| compound | space group | system | method | remark | result |
|---|---|---|---|---|---|
| Ga4SnSb2Te | I-42m | interstitial Ga | r2SCAN+rVV10 | may include the filling of a band | Ga binding energy (one added atom) -1.89 eV |
| Fe7 In1 N2 | Fm$\bar{3}$m, cubic | point defect Ga$_{i}$ | DFT (r2SCAN) | with one Fe atom pushed out of its site, with the framework broken | Ga binding energy (one added atom) -2.26 eV |
| gamma-C2S | - | point defect Ga$_{i}$ | DFT (r2SCAN) | may include the filling of a band | Ga binding energy (one added atom) -4.57 eV |
| C1 Hf4 O1 | P2$_{1}$/c, monoclinic | point defect Ga$_{i}$ | DFT (r2SCAN) | - | Ga binding energy (one added atom) -2.03 eV; lattice volume expansion due to a single gallium interstitial 13.8 Å^3; change in total magnetization of the cell upon insertion of one Ga atom 0.00 μ_B |